A Ga atom (bonded to 4 O; 3.77 Å from the defect) at an O vacancy (charge +2; the missing O was bonded to 1 Ga and 3 Zn; nearest metals Zn at 1.8 Å, Ga at 2.0 Å, Zn at 2.8 Å, Zn at 2.8 Å and In at 3.5 Å) in InGaZnO₄ in a low-density amorphous state at 5.24 g/cm³ was studied in LAK on r2SCAN geometries (remark: such values missed their lab check; a learned potential made the glass; includes a lasting rearrangement of the glass), where its C_Q(⁷¹Ga) equals -17.5 MHz.